Simulation summary

* tetragonal Be$_{2}$SiAs$_{2}$Te in I$\bar{4}$m2, (116) facet: r2SCAN+rVV10 surface energy γ 0.92 J/m²
* TaW2Si6 in C222, (011) surface: r2SCAN meta-GGA surface energy γ 2.00 J/m²
* Ga2Se5 in Pnnm, (010) surface: r2SCAN meta-GGA (remark: may be polar) surface energy γ 0.65 J/m²
* triclinic VNbO$_{2}$Cl$_{4}$ in P1, (110) facet: r2SCAN meta-GGA (remark: perhaps lowered by a distortion) surface energy γ 0.22 J/m²
* (SF3)(BF4) in I222, (001) surface: r2SCAN+rVV10 surface energy γ 0.08 J/m²
* trigonal GaInTeO$_{6}$ in P312, (0001) facet: r2SCAN meta-GGA surface energy γ 1.28 J/m²
* KGa4AlSnP6 in P3m1, (0001) surface: r2SCAN meta-GGA (remark: may be polar) surface energy γ 0.61 J/m²
* monoclinic Ag$_{2}$Ti$_{2}$VO$_{10}$P in P2$_{1}$, (10$\bar{2}$) facet: r2SCAN+rVV10 surface energy γ 0.94 J/m²
* trigonal Al$_{3}$PdO$_{6}$H$_{2}$ in P$\bar{3}$m1, (0001) facet: r2SCAN meta-GGA surface energy γ 0.71 J/m²
* MgGeAs2 in Pna21, (100) surface: r2SCAN meta-GGA surface energy γ 0.61 J/m²
* tetragonal ordered ZnSn$_{0.5}$Si$_{0.5}$Sb$_{2}$ in I$\bar{4}$, (213) facet: r2SCAN meta-GGA (remark: may be polar) surface energy γ 0.62 J/m²
* MgAl2Te4 in I-42m, (102) surface: r2SCAN+rVV10 surface energy γ 0.53 J/m²
* orthorhombic Sn$_{3}$CrGaZn$_{7}$ON$_{11}$ in Pmn2$_{1}$, (120) facet, ISPIN = 1: r2SCAN meta-GGA surface energy γ 1.31 J/m²
* tetragonal Ca$_{2}$BAsN$_{4}$ in I$\bar{4}$, (101) facet: r2SCAN meta-GGA (remark: may be polar) surface energy γ 0.99 J/m²
* rhombohedral Mo$_{2}$WMgN$_{6}$ in R3m, (0001) facet: r2SCAN meta-GGA (remark: may be polar) surface energy γ 2.05 J/m²
* AsTeSe4 in C2/m, (310) surface: r2SCAN+D4 (remark: perhaps lowered by a distortion) surface energy γ 0.20 J/m²
* tetragonal CdCu$_{2}$SiO$_{4}$ in I$\bar{4}$2m, (213) facet: r2SCAN meta-GGA (remark: perhaps lowered by a distortion) surface energy γ 0.61 J/m²
* orthorhombic Zn$_{3}$CaO$_{4}$ in Pmn2$_{1}$, (010) facet: r2SCAN meta-GGA surface energy γ 0.92 J/m²
* triclinic ordered Zn$_{6}$Ga$_{0.5}$Al$_{1.5}$Sb$_{4}$Te$_{5}$ in P1, (100) facet: r2SCAN meta-GGA (remark: may be polar) surface energy γ 0.45 J/m²
* Sc2GaAl5 in P4/mmm, (001) surface: r2SCAN meta-GGA surface energy γ 1.23 J/m²
* CuAg2Ge2Si3P6 in I-42m, (103) surface: r2SCAN meta-GGA (remark: perhaps lowered by a distortion) surface energy γ 1.03 J/m²
* tetragonal BiLa$_{2}$Te$_{3}$ in P$\bar{4}$m2, (001) facet: r2SCAN+rVV10 surface energy γ 0.52 J/m²
* trigonal potassium hexafluoroplumbate(IV) in P$\bar{3}$m1, (01$\bar{1}$1) facet: r2SCAN meta-GGA surface energy γ 0.19 J/m²
* AlSiO2N in Cc, (111) surface: r2SCAN meta-GGA surface energy γ 1.83 J/m²